{"compound": "rhombohedral samarium oxide fluoride", "method": "r2SCAN", "vibrational free energy (50 K) [meV/atom]": 52, "vibrational free energy (100 K) [meV/atom]": 50, "vibrational free energy (200 K) [meV/atom]": 39, "vibrational free energy (298 K) [meV/atom]": 20, "vibrational free energy (600 K) [meV/atom]": -80, "vibrational free energy (1000 K) [meV/atom]": -269}